Computed values

Q: What does DFT (r2SCAN) give for La diffusion by exchange with a vacancy in cubic Al2Au in Fm-3m, cubic (substitutional on the Al site, paired with V_Al) (remark: not checked against measurements; an upper bound; activation energies built on it missed their lab check)?
A: The migration barrier (in all three dimensions) is 1.45 eV.

Q: What does r²SCAN+rVV10//rev-vdW-DF2 give for dissociation of adsorbed Rh(acac)(CO)2 into Rh(CO)2* and acac* on rhodium(211) bearing a CO precoverage of 7.3 nm⁻² (1.78 nm² cell, acac: acetylacetonate) (remark: the same calculation in rev-vdW-DF2 missed its lab check on clean surfaces' barriers; the slab's lower magnetic state isn't used; it binds differently on the clean surface)?
A: The energy of the transition state less that on the clean surface, both relative to the gas is 2.12 eV.

Task: estimate the DD-PBE0 on HSE06 geometries result for Cd on Ga's site next to Zn on Ga's site in wurtzite GaN in P63mc (charge -1, spin 1/2, about C1 symmetry, nucleus: Ga with 4 N at 1.92 to 1.95 Å, 3.54 Å from the atom with the most spin) (remark: the isotropic part lacks core polarization).
Answer: isotropic ⁶⁹Ga hyperfine coupling a -18.7 MHz and axial ⁶⁹Ga hyperfine coupling b (A∥ = a + 2b) 0.35 MHz

Task: estimate the r²SCAN + T-matrix and Boltzmann transport result for Co on Al's site in AlSb in F-43m (charge -1, 3 unpaired electrons, no free-carrier scattering, 1e20 defects/cm³) (remark: this method missed its lab check on dopants that give free carriers; the defect's scattering is probably a little low; leaves out scattering by the defect's spin or reorientation).
Answer: mean phonon-defect scattering rate from the force-constant change alone (0.5 THz) 0.018 ns⁻¹, mean phonon-defect scattering rate from the force-constant change alone (1 THz) 0.35 ns⁻¹, mean phonon-defect scattering rate from the force-constant change alone (1.5 THz) 3.3 ns⁻¹, mean phonon-defect scattering rate from the force-constant change alone (2 THz) 8.2 ns⁻¹ and mean phonon-defect scattering rate from the force-constant change alone (3 THz) 9.2 ns⁻¹

Task: estimate the DFT (r2SCAN) result for an ordered substitutional alloy with Si occupying 1/16 of the Mo sites in Mo in Im-3m, cubic (Mo15Si (Pm-3m), neutral cell, [100] uniaxial tension with lateral and shear stresses relaxed).
Answer: transverse strain (along [010], at 15% tensile strain) -4.6 %

Q: What does r²SCAN+rVV10 on rev-vdW-DF2 geometries give for an ordered monolayer of the carboxylic acid C13H26O2 (R-COOH → RCOO* + ½ H2, R = dodecyl) on bare (100) surface of ZrN (coverage 3.82 molecules nm⁻², 2 per surface cell) (remark: this kind of calculation missed its lab check; such changes were mostly too negative)?
A: The change in work function on coating is 0.24 eV.

Q: What does DFT (PBEsol) give for C-substituted perovskite CaTiO3 (1 C on Ti sites per 8 formula units) (zero-stress geometry, space group P1, pseudocubic axes labelled so that a ≤ b ≤ c) (remark: not checked against measurements; the cell is polar, so this may be a frozen ferroelectric's response; includes local shifts around the defects)?
A: The ionic polarization from formal charges is 27.0 μC/cm².

Task: estimate the LAK on r²SCAN geometries result for an O atom (bonded to 3 Ga; to 4 Ga without the defect; 3.94 Å from the defect) at an O vacancy (charge +2; the missing O was bonded to 2 Ga and 1 Zn; nearest metals Ga at 1.9 Å, Ga at 2.2 Å, Zn at 2.5 Å, Ga at 3.4 Å and Ga at 3.5 Å) in amorphous oxide of Ga and Zn in the atomic ratio 2:1 (remark: such values missed their lab check; a learned potential made the glass).
Answer: quadrupole coupling C_Q of ¹⁷O 3.94 MHz

Q: What does r²SCAN+rVV10 give for wurtzite-type ZnO containing Ce at 4.17% of cation sites and charge-balancing cation vacancies at 4.17% of cation sites (σ = 0, monodomain, single SQS configuration, Zn44Ce2O48) (remark: not checked against measurements)?
A: The piezoelectric constant e33 is 1.16 C/m², the piezoelectric constant e31 is -0.69 C/m², the piezoelectric constant e15 is -0.54 C/m² and the piezoelectric constant e31,f of a clamped film is -1.27 C/m².

Q: What does BEEF-vdW on rev-vdW-DF2 geometries give for an ordered monolayer of the phosphonic acid C4H11O3P (R-PO(OH)2 → RPO3H* + H*, R = butyl, H* on a surface anion) on bare tetragonal SrTiO3(001), TiO2-ended (coverage 4.95 molecules nm⁻², 3 per surface cell) (remark: not checked against measurements; a proton has passed between the heads, so the equation gives their average form)?
A: The reaction energy per molecule (from the uncoated surface and the gas, negative if favourable) is -2.09 eV.

Q: What does PW6B95-D3(BJ)//ωB97X-D3(BJ) give for the product complex of the gas-phase ligand exchange Ru(acac)2(CO)2 + SiH2I2 → Ru(acac)I(CO)2 + SiH2IOC(CH3)(CHC(CH3)(O)) (singlet; acac: acetylacetonate) (remark: not checked against measurements)?
A: The enthalpy at 298 K relative to the separated reactants is -99.4 kJ/mol.

Q: What does hybrid DFT (HSE06) give for H_i in a-Sn-Zn-O (Sn:Zn = 1:2) (154-atom supercell, sample 2, EF at the CBM, referenced to ½H2) (remark: a learned potential made the glass; the activation energy is too high, to judge by measurements on In-Ga-Zn oxides)?
A: The lowest formation energy plus long-range migration barrier (charge +1) is 0.08 eV.

Q: What does RPBE//rev-vdW-DF2 give for the reaction HCOOH* → HCOO* + H* on Ru(0001) precovered with 5.9 Cl per nm² (1.02 nm² cell) (remark: not checked against measurements)?
A: The reaction energy (each species adsorbed separately) is -0.41 eV.

Task: estimate the DFT (r2SCAN) result for Si_Al–C_As in cubic AlAs (charge 0, C3v symmetry, local vibrational mode: the 4th highest of 5 found about its light atoms, 2-fold degenerate, in a phonon gap) (remark: its lab check passed, but had no case like this; further local modes may be missing).
Answer: isotope shift of the harmonic wavenumber (³⁰Si in place of ²⁸Si at the defect's Si) -0.6 cm-1 and isotope shift of the harmonic wavenumber (¹³C in place of ¹²C at the defect's C) -1.0 cm-1

Q: What does r²SCAN-D4//ωB97X-D3(BJ) give for the product complex of the vapor-phase ligand redistribution Hf(CH3)2F2 + Al(CH3)3 → Hf(CH3)3F + Al(CH3)2F (in the singlet electronic state) (remark: not checked against measurements)?
A: The enthalpy at 298 K relative to the separated reactants is -78.6 kJ/mol.

Task: estimate the B3LYP-D4/C-PCM with no outer waters result for Co(C2H4NO2)(OH)(H2O)3⁺ (aq) (octahedral, singlet, ligand bound by 1 amine N and 1 carboxyl O; ligand, in any protonation state: glycinate).
Answer: O-H bond length of the most positive H 0.973 Å, zero-point energy 429.1 kJ/mol and coordination number of Co 6

Task: estimate the r²SCAN+rVV10//rev-vdW-DF2 result for SiH2I(ads) → SiH2(ads) + I(ads) on CoSi2(110) with mixed Co/Si termination (remark: the same calculation in rev-vdW-DF2 missed its lab check; the top lies below the separated reactants or products).
Answer: activation barrier from the adsorbed reactant -0.04 eV

Q: What does DFT (r2SCAN) give for a Zn atom (bonded to 4 O; 3.46 Å from the defect) at an O vacancy with one H 3.5 Å away (charge -1; as H on metal; the missing O was bonded to 3 In and 1 Ga; the metals nearest to the vacant site are In at 1.6 Å, In at 1.8 Å, In at 2.2 Å, Zn at 3.5 Å and Ga at 3.6 Å) in InGaZnO4 in the amorphous phase (remark: such values missed their lab check; a learned potential made the glass; metals trap two of the electrons, and in HSE06 such forms are almost never as stable as charge +1)?
A: The quadrupole coupling C_Q of ⁶⁷Zn is -14.2 MHz and the field-gradient asymmetry η is 0.60.

Q: What does r²SCAN+rVV10 on rev-vdW-DF2 geometries give for an ordered monolayer of the thiol C12H10S (R-SH → RS* + H*, R = biphenyl-4-yl, H* on a surface anion) on clean rutile TiO2 (110) surface (coverage 2.61 molecules nm⁻², 1 per surface cell) (remark: not checked against measurements; sensitive to the slab's thickness)?
A: The reaction energy per molecule (from the uncoated surface and the gas, negative if favourable) is -1.62 eV.

Q: What does r²SCAN+rVV10 + harmonic transition-state theory on rescaled rev-vdW-DF2 geometries and vibrations give for inward transport of B at the Si-terminated hexagonal MoSi2(10-11) surface (from the most stable adsorbed state of B to its most stable absorbed state at depth ≤ 2.15 Å, at 1.4 atoms/nm²) (remark: not checked against measurements)?
A: The log10 of the rate constant in s⁻¹ (200 °C) is -0.6, the log10 of the rate constant in s⁻¹ (300 °C) is 1.8 and the log10 of the rate constant in s⁻¹ (400 °C) is 3.5.

Task: estimate the rev-vdW-DF2//r²SCAN+rVV10 result for the reaction Me* + H* → CH4 (ligand's removal by adsorbed hydrogen; following CH4 → Me* + H*) on Al(111) clean surface (A = 1.10 nm² per surface cell) (remark: not checked against measurements).
Answer: activation barrier 0.99 eV and reverse barrier (from the adsorbed products) 1.76 eV

Q: What does rev-vdW-DF2 give for the band of the Si-O stretch of OH bonded to Si (mixed with the bend of OH bonded to Si; one mode per cell) at the reacting site after the step O-Hf(OMe)3* → O-HfH(OMe)2* + H2C=O (earlier: Hf(OMe)4 monomer binds at O-H and loses OMe as MeOH) on hydroxylated α-cristobalite SiO2(101) (single silanols, 4.9 OH/nm²) (in-plane cell area of 1.6 nm²) (remark: such values missed their lab check in r2SCAN+rVV10; the product may have lower forms)?
A: The harmonic wavenumber is 904 cm-1.

Q: What does DD-r²SCAN + one-dimensional multiphonon theory with HSE06 coupling give for Al on Ge's site in rutile GeO2 in P42/mnm (net spin 1 μB at charge 0 and 0 μB at charge -1) (remark: the carrier changes its orbital on the way; from an extrapolated curve; near or past the s-wave limit, so it only shows fast capture; such values missed their lab check badly, and real capture can be far faster)?
A: The direct multiphonon capture cross-section at 300 K (hole capture at charge -1) is 1.2e-12 cm².

Q: What does r²SCAN ΔSCF on r²SCAN+rVV10 geometries give for a C atom (bonded to 3 H and C; one of 8 alike) of intact adsorbed Ta(NtBu)(NEt2)3 on bare C54-TiSi2(001) (coverage 0.64 per nm²) (remark: its lab check passed, but had no case like this; the thin slab distorts; the surface is metastable, as it has a lower form; partly dissociated, with a bond stretched by over 18%; at best metastable, as a reacted form is lower; a bond of the surface opens; the hole is probably overscreened in this small cell; a charge-transfer final state, so the main line may lie higher)?
A: The core-level C 1s binding energy (from the Fermi level, calibrated to one measured line) is 285.58 eV.

Q: What does DFT (PBEsol) give for the amorphous phase of Ti60Al15N25 (liquid-quenched) (remark: a learned potential made the glass)?
A: The shortest distance from Al to the nearest Al is 2.51 Å, the shortest distance from Al to the nearest N is 1.90 Å, the shortest distance from Al to the nearest Ti is 2.50 Å, the shortest distance from N to the nearest N is 2.45 Å, the shortest distance from N to the nearest Ti is 1.90 Å and the shortest distance from Ti to the nearest Ti is 2.24 Å.

Q: What does DD-PBE0 on HSE06 geometries give for Na_Zn–Li_Zn in zincite (OZn) (charge -1, spin 1/2, about C1 symmetry, nucleus: Zn with 4 O at 1.95 to 1.99 Å, 1.99 Å from the atom with the most spin) (remark: the isotropic part lacks core polarization)?
A: The isotropic ⁶⁷Zn hyperfine coupling a is -19.0 MHz and the axial ⁶⁷Zn hyperfine coupling b (A∥ = a + 2b) is -1.91 MHz.

Q: What does r²SCAN+rVV10 give for the etch step *AsH + HCl(g) → Cl (on 1 In) + *AsH-H (HCl splitting its H-Cl bond; once the site has reacted with 1 HCl) on bare In0.5Ga0.5As(110) (1.46 nm² cell) (remark: the alloy is an ordered stand-in)?
A: The zero-point correction to the activation barrier (from the adsorbed state) is -0.07 eV, the zero-point correction to the transition-state energy (relative to the separated reactants) is -0.05 eV, the zero-point correction to the adsorption energy before reaction is 0.02 eV and the zero-point correction to the reaction energy (from the separated reactants to the product) is 0.03 eV.

Task: estimate the DFT (r2SCAN) result for an O atom (bonded to 2 In and 1 Ga; 3.83 Å from the defect) at an O vacancy holding one H (charge -1; as H on metal; the missing O was bonded to 3 Ga; nearest metals Ga at 2.0 Å, Ga at 2.0 Å, Ga at 2.6 Å, In at 3.2 Å and Ga at 3.3 Å) in amorphous oxide of In and Ga in the atomic ratio 1:2 (remark: not checked against measurements; a learned potential made the glass; metals trap two of the electrons, and in HSE06 such forms are almost never as stable as charge +1; without the cell's charged background, about 0.2 eV higher per unit of positive charge; with the core hole its sign may differ).
Answer: initial-state O 1s binding-energy shift (relative to its element's mean in the defect-free film) -0.64 eV and initial-state O 1s binding-energy shift (relative to the same atom without the defect) 0.08 eV

Q: What does DD-r²SCAN give for Re on Al's site in wurtzite AlN in P63mc (net spin 0 μB at charge +4 and 1 μB at charge +3) (remark: an unsure charge correction; such values missed their lab check)?
A: The emission width at 0 K (electron capture at charge +4) is 0.56 eV.

Task: estimate the LAK with a full core hole on r²SCAN geometries result for an O atom (of a hydroxyl; neighbours Zn at 1.99 Å (which has 4 O), In at 2.15 Å (5 O), Zn at 2.32 Å (5 O); H at 0.987 Å; 0.99 Å from the defect) at interstitial H (charge +1; as a hydroxyl; nearest metals Zn at 2.3 Å, Zn at 2.4 Å, In at 2.7 Å, Zn at 2.9 Å and In at 2.9 Å) in amorphous oxide of In and Zn in the atomic ratio 2:1 (broadened by 1 eV, energy scale aligned to the experimental peak of ZnO) (remark: such values missed their lab check; a learned potential made the glass).
Answer: onset of the O K-edge absorption (where the cross-section reaches 0.25 Mb) 533.41 eV, centroid of the O K-edge absorption (over 528 to 548 eV) 539.37 eV, peak energy of the O K-edge absorption (1st of 2 peaks) 535.7 eV and peak energy of the O K-edge absorption (2nd of 2 peaks) 539.4 eV

Q: What does DFT (r2SCAN) give for N_O–B_Si in orthorhombic N2OSi2 in Cmc2_1, orthorhombic (charge-state-specific ground-state geometry) (remark: not checked against measurements)?
A: The relaxation volume (charge -1, Fermi level at the valence band top) is -3.1 Å³ and the relaxation volume (charge -1, Fermi level at the conduction band bottom) is -13.7 Å³.

Task: estimate the r²SCAN-D4//ωB97X-D3(BJ) result for the gas-phase dissociative ionization e⁻ + Y(NH2)(OEt)2 → Y(OEt)2 + NH2⁺ + 2 e⁻ (remark: not checked against measurements).
Answer: thermochemical threshold energy at 0 K 14.89 eV